* a-SiO2, 1.4 free OH per square nanometre, ligand transfer O* + PF5 → O-PF4* + F*, which hands F to a top Si atom (originally bonded to 4 O), 1.45 nm² surface cell: rev-vdW-DF2//r²SCAN+rVV10 (remark: not checked against measurements; one patch of a glass that a learned potential made; other bonds change too; the site is in a strained three-membered ring; the surface is metastable, as it has a lower form) activation energy of the reverse reaction 1.84 eV